- tetragonal CuAl2 (copper dialuminide) in No. 140, random distribution of interstitial nitrogen, defect-to-lattice-site ratio 2.9:100: DFT (PBEsol) density 4.48 g/cm³, volume change from the perfect crystal with as many sites (uncertain by 0.5 points or more) 1.3 %
- solid Zr(C6H10NO2)2(OtBu)2 (C6H10NO2 has SMILES CC([O-])=CC(=O)N(C)C), molecular crystal, space group C2/c, 2 formula units per primitive cell, hypothetical packing copied from the Ti analogue: rev-vdW-DF2 density 1.309 g/cm³, lattice constant along the unique axis 15.489 Å, lowest optical phonon wavenumber at Γ 22 cm-1
- t-phase Hf0.5Zr0.5O2 (space group P42/nmc) with 6.25 cation% La and 6.25 cation% Ta, on a (001) polar-phase template at 0% epitaxial strain, in its own energetically favored orientation, one Hf14Zr14La2Ta2O64 quasirandom configuration: r2SCAN+rVV10 (remark: the tetragonal cell is distorted, and is tetragonal only on average) density 8.260 g/cm³, effective polar phonon frequency 183 cm-1
- m-ZrO2 (space group P21/c) with substitutional Ga at 3.12% and Sc at 3.12% of cation sites plus charge-compensating vacancies at 1.56% of O sites, relaxed lattice parameters and positions (zero stress), one Zr30GaScO63 SQS, no configurational averaging: r2SCAN+rVV10 density 5.744 g/cm³, effective polar phonon frequency 345 cm-1
- solid Ta2(NEt2)4Cl6, P-1 molecular crystal with 2 formula units in the primitive unit cell: rev-vdW-DF2 density 2.042 g/cm³
- monoclinic (P21/c) HfO2 with Co on 9.38% of the cation sites and compensating vacancies on 4.69% of the O sites, stress-free, one quasi-random Hf29Co3O61 cell: r2SCAN+rVV10 density 9.651 g/cm³, effective polar phonon frequency 345 cm-1
- solid Ga(C6H14NS)2Cl (C6H14NS has SMILES CN(C)CC(C)(C)[S-]), molecular crystal, space group P212121, 4 formula units per primitive cell, hypothetical packing copied from the In analogue: rev-vdW-DF2 density 1.418 g/cm³, shortest lattice constant 10.475 Å, middle lattice constant 10.988 Å, longest lattice constant 15.043 Å
- O-deficient, Pb-doped monoclinic ZrO2 (P21/c), 3.12% of cation sites holding Pb and 1.56% of O sites empty for charge neutrality, relaxed lattice parameters and positions (zero stress), one Zr31PbO63 SQS, no configurational averaging: r2SCAN+rVV10 density 5.981 g/cm³, effective polar phonon frequency 341 cm-1